Computed values

formula	space group	case	theory	remark	result
MoRhCo2(11-20) slab	P3m1	5.3 Å thick film	SOGGA	-	D(E) averaged from about 0.2 eV below to about 0.2 eV above E_F 1.315 states/eV per atom; electron spin polarization in an energy window around E_F -37.23 %; maximum spin magnetic moment on a single atom 1.935 μB
HfNbSn(100) slab	I4/mmm	6.0 Å thick film	r2SCAN+SOC	-	D(E) averaged from about 0.2 eV below to about 0.2 eV above E_F 1.169 states/eV per atom
Co2PdNi(11-20) slab	P-6m2	6.4 Å thick film	hybrid DFT (HSE06)	doubtful: the cells may be in different spin or electronic states, so their differences needn't come from the stated change	D(E) averaged from about 0.2 eV below to about 0.2 eV above E_F 0.169 states/eV per atom; electron spin polarization in an energy window around E_F 48.41 %; maximum spin magnetic moment on a single atom 2.269 μB
Cs2IrCl4Br2	I4/mmm	-	DFT (LDA)	-	D(E) averaged from about 0.2 eV below to about 0.2 eV above E_F 0.916 states/eV per atom; electron spin polarization in an energy window around E_F -53.50 %; maximum spin magnetic moment on a single atom 0.535 μB
ZrNbSn	I4/mmm	(100) surface, 8.0 Å film	hybrid DFT (HSE06)	-	D(E) averaged from about 0.2 eV below to about 0.2 eV above E_F 0.899 states/eV per atom
Pt2AuSn4	-	(0001) film, about 9 Å thick (on the ordered crystal's own axes), with Ge for the outermost Sn	DFT (PBEsol)	doubtful	D(E) averaged from about 0.2 eV below to about 0.2 eV above E_F 0.583 states/eV per atom
HfCrP(001) slab	Pnma	7.5 Å thick film	DFT (PBEsol)	-	D(E) averaged from about 0.2 eV below to about 0.2 eV above E_F 0.754 states/eV per atom; maximum spin magnetic moment on a single atom 0.000 μB
SrCa2Zn2Si2(11-20) slab	R-3m	6.3 Å thick film	hybrid DFT (HSE06)	-	D(E) averaged from about 0.2 eV below to about 0.2 eV above E_F 0.394 states/eV per atom
La2Cu3Al(10-10) slab	P63/mmc	14.4 Å thick film	DFT (r2SCAN)	-	D(E) averaged from about 0.2 eV below to about 0.2 eV above E_F 0.518 states/eV per atom
LaC8	P6/mmm	-	HSEsol	-	D(E) averaged from about 0.2 eV below to about 0.2 eV above E_F 0.151 states/eV per atom
Ti3MoGa2	Cmmm	-	DFT (PBEsol)	-	D(E) averaged from about 0.2 eV below to about 0.2 eV above E_F 0.428 states/eV per atom
Mg2ScZn	I4/mmm	(100) surface, 9.0 Å film	SOGGA	-	D(E) averaged from about 0.2 eV below to about 0.2 eV above E_F 0.664 states/eV per atom